S diffusion along the Cu(111)/Si-terminated 3C-SiC(111) coincidence interface, surface cell ratio 13:9, misorientation 13.9°, ε1 = -1.4% and ε2 = -1.4% in SiC; r2SCAN (remark: this method missed its lab check; an idealized interface); energy barrier for migration along [-101] of the pair formed by S on a Cu site and a Cu vacancy 1.38 eV; energy barrier for migration along [1-21] of the pair formed by S on a Cu site and a Cu vacancy 1.38 eV